## cubic RhAl [Pm-3m], Cd incorporated on the Al sublattice (Cd<sub>Al</sub>), chemical-potential range limited by precipitation of the pure elements or by vacancies forming spontaneously, without other compounds as competing phases
RPBE on r2SCAN geometries results
remark: not checked against measurements
defect formation energy of dissolved Cd, Rh-rich chemical potentials, bulk Cd reference: 0.14 eV
defect formation energy of dissolved Cd, Al-rich chemical potentials, bulk Cd reference: 1.73 eV

## O<sub>3</sub>/GaP(110), clean surface, coverage 0.80 per nm², reacted: split into O (on Ga and P), PO (with P from the surface, on Ga) and O (on Ga), 2 O-O bonds opened
HSE06-D3//r2SCAN+rVV10 results
remark: the same calculation in r2SCAN+rVV10 missed its lab check
reactive chemisorption energy, gas-phase reference (negative = exothermic): -10.79 eV

## Ca segregated at the Σ5 (310)[001] symmetric tilt grain boundary in bcc Mo, 0.78 nm² per solute atom
r²SCAN results
remark: not checked against measurements
ΔE<sub>seg</sub>,FS from substitutional bulk Mo, minimum-energy site on either fracture surface, negative if bound: -4.54 eV

## amorphous In-Ga-Zn oxide (In:Ga:Zn = 5:1:6), O atom (bonded to 1 In, 1 Ga and 2 Zn; 3.01 Å from the defect) at an O vacancy holding one H (charge -1; as H on metal; the missing O was bonded to 4 Zn; nearest metals Zn at 1.8 Å, Zn at 1.9 Å, Zn at 2.1 Å, Zn at 2.1 Å and Ga at 3.5 Å)
HSE06 on r2SCAN geometries results
remark: such values missed their lab check; a learned potential made the glass; it may ionize in a larger cell; metals trap two of the electrons, and in HSE06 such forms are almost never as stable as charge +1
¹⁷O C_Q: 1.89 MHz

## gaseous Cr(acac)3, name: tris(acetylacetonato)chromium
PBE0-D3(BJ)//ωB97X-D3(BJ) results
remark: not checked against measurements; this method's vertical and adiabatic electronic energies are in an impossible order, so at least one is poor
E(neutral) − E(anion) with both at the neutral equilibrium geometry: 0.39 eV

## amorphous gallium-zinc oxide (1:1 Ga:Zn), mean spectrum of 8 random O atoms, melt-quench model no. 4, without defects, 1 eV smearing, energy calibration from the experimental ZnO peak position
LAK with a full core hole on r2SCAN geometries results
remark: not checked against measurements; a learned potential made the glass
σ<sub>peak</sub> of the O K-edge absorption (single peak): 1.00 Mb

## Cl hopping along the coincidence-site interface of Cu(111) with Si-terminated cubic 3C-SiC(111), lattices matched 13:9 by surface cells, in-plane rotation 13.9°, SiC lattice strained to fit by -1.4% and -1.4%
RPBE results
remark: the same calculation in r2SCAN missed its lab check; an idealized interface
relative energy of substitutional Cl, referenced to the most stable Cl state there: 0.00 eV
energy of substitutional Cl paired with an Cu-site vacancy, relative to the lowest-energy Cl state there: 0.11 eV
relative stability of the Cl interstitial/interstitialcy (energy above the lowest-energy Cl state there): 1.85 eV

## baddeleyite (ZrO<sub>2</sub>), Nb incorporated on the Zr sublattice (Nb<sub>Zr</sub>), charge 0, spin 1/2, about C1 symmetry, nucleus: Zr with 7 O at 2.05 to 2.28 Å, 3.43 Å from the atom with the most spin
HSE results
remark: hardly checked against measurements for such a metal; the isotropic part is numerically unsure by about 3 MHz; the isotropic part lacks core polarization
⁹¹Zr Fermi contact term A<sub>iso</sub>: -13.0 MHz

## rutile GeO2 [P42/mnm], Si on Ge's site next to a vacancy of O, in its lowest form at each charge
DD-r2SCAN results
remark: not checked against measurements
relaxation volume of the defect with charge 0: -1.3 Å3
slope of the defect formation energy versus biaxial strain in the (001) plane (tensile positive) for charge state 0: -130 meV/%
strain derivative of the defect formation energy under uniaxial tension along [100], charge state 0: -34 meV/%

## α-AlF3(01-12) with one added AlF3 unit, reaction Al(acnac)* + F* + Hacnac(g) → Al(acnac)2* + HF(g) (acnac = 4-iminopent-2-en-2-olate) at the added Al atom (originally bonded to 5 F), 1.92 nm² cell
r2SCAN+rVV10 results
remark: not checked against measurements; a state may be metastable
reaction energy ΔE for taking up the ligand: -0.59 eV

## bare TiN(100), surface Ti atom (bonded to 5 N, and to Cl of the adsorbate; level with the adsorbate-free surface's top heavy atom; one of 3 alike) beside reacted GaCl3 (split into ClGa (on Ti) and 2 × Cl (on Ti)), coverage 0.86 per nm²
PBEsol ΔSCF on r2SCAN+rVV10 geometries results
remark: its lab check passed, but had no case like this; other products may be lower
Ti 2p3/2 core-level shift with respect to the substrate line: 0.33 eV

## β-Ga<sub>2</sub>O<sub>3</sub>, vacancy–Zn complex (V<sub>O</sub>–Zn<sub>Ga</sub>), charge 0, spin 1/2, on the O site with 3 Ga at a mean 1.91 Å and the Ga site with 6 O at a mean 2.00 Å, about C1 symmetry, nucleus: O with 3 Ga at 1.85 to 1.91 Å, 3.47 Å from the atom with the most spin
r2SCAN on HSE06 geometries results
remark: this charge is never the stable one
¹⁷O quadrupole coupling constant: 6.82 MHz
atomic spin population (Voronoi partitioning): 0.017 electrons